Within r²SCAN+rVV10, tetragonal ordered CsI0.25Cl0.75 (P4/mmm) is found to have a net magnetization of 0.00 μ_B/atom.
Within r²SCAN+rVV10, monoclinic LiTlBr4 (P2_1/c) is found to have a net magnetization of 0.00 μ_B/atom.
TiCuAg2 (P4/nmm) was studied in DFT-r2SCAN, where its net magnetization equals 0.00 μ_B/atom.
Within SCAN, tetragonal YMn2Si2 (I4/mmm) is found to have a net magnetization of 0.00 μ_B/atom.
Within DFT-PBEsol, trigonal Li24CuZn7P4 (P3m1) is found to have a net magnetization of 0.00 μ_B/atom.
Within DFT-HSE06, triclinic Lu3TaV7SiO24 (P1) is found to have a net magnetization of 0.00 μ_B/atom.
Mo24Se31 (R3) was studied in DFT-r2SCAN (remark: the magnetic order is undecided), where its net magnetization equals 0.04 μ_B/atom.
Within r²SCAN+U, rhombohedral Ba2CeN2 (R-3m) is found to have a net magnetization of 0.00 μ_B/atom.